Computed values

trigonal Ag1 Ga1 P2 Se6 in P-31c, no. 163 by r2SCANh => theoretical smallest direct gap 1.577 eV [lab value: Ag1 Ga1 P2 Se6 (α, orthorhombic, Pbca): band gap 2.6 eV]
rhombohedral Ge1 I2 La2 in R-3m, no. 166, at a pressure of 8 GPa by HSE06 => theoretical smallest direct gap 0.295 eV
tetragonal Ag2 Mg1 Se4 Sn1 in I-42m, no. 121, +1.5% (110) biaxial strain by AM05 (remark: doubtful: the gap is so narrow that the bands may be crossed or inverted) => theoretical smallest direct gap 0.065 eV
cubic Fe1 Li1 Nb1 Sn1 in F-43m, no. 216, +0.5% (001) biaxial strain by WC => theoretical smallest direct gap 1.226 eV
rhombohedral Au4 Br8 Li3 Na1 in R-3m, no. 166 by vdW-DF2 => theoretical smallest direct gap 2.232 eV
BeCd3S4 in I-42m by HSE06 => theoretical smallest direct gap 2.723 eV
Bi2Sb4SeTe8 in Cm by TPSSh => theoretical smallest direct gap 0.614 eV
trigonal Ga2 In4 Se3 Te3 in P3m1, no. 156, +1.2% (0001) biaxial strain by HSE06+D3 => theoretical smallest direct gap 0.766 eV, energy relative to the unstrained cell 2.135 meV/atom, mean in-plane stress, positive in tension 0.864 GPa
trigonal Cd1 Cl6 Rb1 Sb1 in P312, no. 149 by HSE06 => theoretical smallest direct gap 4.399 eV
H4Hg2As2BrCl in Pmm2 by HSE06+D3(BJ) => theoretical smallest direct gap 2.968 eV
cubic Cl6 K1 V1 in F-43m, no. 216, -1% [111] uniaxial strain by r²SCAN => theoretical smallest direct gap 0.954 eV
K4CuCl5 in R3m by HSE06 => theoretical smallest direct gap 3.175 eV
monoclinic Ca2 Se4 Si1 in P2_1/m, no. 11 by M06 => theoretical smallest direct gap 3.649 eV
Cd4ZnSeTe4 in R3m by r²SCAN => theoretical smallest direct gap 0.875 eV
Al2Te3 in I41md, +3.6% uniaxial strain along [110], other dimensions held by PBEsol => theoretical smallest direct gap 1.781 eV [lab value: unstrained Al2Te3 (hexagonal, P63mc): band gap 2.2 eV]
Ag3Hg2In3Se8 in P-4 by PBE0 => theoretical smallest direct gap 1.153 eV
triclinic Ge1 Li4 S6 Si1 in P1, no. 1 by GW (G0W0@r2SCAN) => theoretical smallest direct gap 4.825 eV
Ruddlesden-Popper dibarium stannate, +2% [110] uniaxial strain, lateral dimensions fixed by r2SCANh => theoretical smallest direct gap 4.505 eV, median energy of the optical transitions 9.904 eV
monoclinic Ge1 O4 Ti1 in C2/m, no. 12 by evGW0@r2SCAN => theoretical smallest direct gap 5.580 eV, median energy of the optical transitions 9.872 eV
tetragonal Au1 Br4 Cl2 Cs2 Cu1 in I4/mmm, no. 139, -3% [100] uniaxial strain by HSE06 => theoretical smallest direct gap 1.284 eV, energy relative to the unstrained cell 1.109 meV/atom, uniaxial stress, positive in tension -0.369 GPa
In2TaNbO8 in P2 by LDA => theoretical smallest direct gap 3.624 eV
rhombohedral Sc6 Sn1 Te10 in R-3m, no. 166, +1.5% (0001) biaxial strain by HSE06+D3 => theoretical smallest direct gap 1.367 eV, energy relative to the unstrained cell 3.369 meV/atom, mean in-plane stress, positive in tension 1.190 GPa
monoclinic C2H6Hg in P2_1/c, no. 14 by optB88-vdW => theoretical smallest direct gap 4.233 eV
cubic krypton in Fm-3m, no. 225, at a pressure of 4.5 GPa by HSE06+D3 => theoretical smallest direct gap 9.061 eV [lab value: Kr (solid, Fm-3m) at ambient pressure: band gap 11.61 eV]
S1 Se3 Sn1 Zr1, free-standing 2D crystal, +2% in-plane uniaxial strain perpendicular to the shortest lattice vector, other dimensions fixed by HSE06 => theoretical smallest direct gap 1.394 eV
triclinic C10H12O8 in P-1, no. 2, at a pressure of 1 GPa by HSE06+D3 => theoretical smallest direct gap 4.584 eV
tetragonal Hg2 S7 Zn5 in I-4m2, no. 119, -2% (001) biaxial strain by N12 => theoretical smallest direct gap 1.011 eV
hexagonal Hf1 S1 Se1 in P6_3mc, no. 186, -0.75% [1-100] uniaxial strain by QSGW => theoretical smallest direct gap 2.751 eV
trigonal Cd5 Hg1 S5 Te1 in P3m1, no. 156 by HSE06 => theoretical smallest direct gap 0.403 eV
orthorhombic Al1 Bi1 Te1 in Pnma, no. 62 by GW (G0W0@HSE06) => theoretical smallest direct gap 1.806 eV, median energy of the optical transitions 4.076 eV
hexagonal Cl1 H1 O1 Sr1 in P6_3mc, no. 186 by mBJ => theoretical smallest direct gap 7.649 eV
rhombohedral Hf1 La2 O6 Sr1 in R-3, no. 148 by HSE06 => theoretical smallest direct gap 5.864 eV, shear modulus (Hill average) 55.42 GPa, Young's modulus (Hill average) 140.3 GPa, elastic constant C11 218.6 GPa, elastic constant C12 95.59 GPa, elastic constant C13 38.08 GPa